Simulation summary

1. amorphous In-Ga oxide (In:Ga = 2:1), H atom (of a hydroxyl; nearest O at 0.990 and 2.58 Å; its O has Ga at 2.09 Å (which has 6 O), In at 2.14 Å (4 O), In at 2.26 Å (6 O); H at 1.44 Å) at two interstitial H from a split H2 (charge 0; as one H on metal and a hydroxyl; the metals nearest to either H are In at 1.8 Å, Ga at 2.6 Å, In at 2.7 Å, In at 2.7 Å and In at 2.8 Å): HSE06 on r2SCAN geometries (remark: such values missed their lab check, which had only other elements; a learned potential made the glass) ²H QCC (C_Q) 0.228 MHz, η (EFG) 0.01
2. zincite (ZnO), Ag_{Zn}–V_{O} pair, net spin moment: 1 μB for charge 0, 0 μB for charge -1: HISS (remark: one charge is never the lowest (negative U); such values missed their lab check) E(q = 0, R_eq of q = -1) − E(q = 0, R_eq of q = 0) 0.93 eV, Huang–Rhys factor S for relaxation in charge state 0 from the geometry of charge state -1 42, ħω_eff, charge state q = 0, along the 0/-1 configuration coordinate 19 meV, E(q = -1, R_eq of q = 0) − E(q = -1, R_eq of q = -1) 0.98 eV, Huang–Rhys factor S for relaxation in charge state -1 from the geometry of charge state 0 36, ħω_eff, charge state q = -1, along the 0/-1 configuration coordinate 23 meV
3. N₂H₄* → NH₂NH* + H* on Mo(321) already carrying 3.6 × 10¹⁴ N(CH₃)₂/cm², 1.11 nm² surface supercell: rev-vdW-DF2 (remark: not checked against measurements) energy of reaction with all species adsorbed separately -1.43 eV
4. 3C-SiC in #216, Sc_{Si} center, 3C polytype, charge 0, spin 1/2, about C3v symmetry, nucleus: Si with 4 C at 1.88 Å, 4.53 Å from the atom with the most spin, mean of 3 alike: HSE06 (remark: the isotropic part lacks core polarization) eigenvalue of A(²⁹Si) closest to zero -1.77 MHz, median-magnitude eigenvalue of A(²⁹Si) -2.11 MHz, largest-magnitude principal component of A(²⁹Si) -7.32 MHz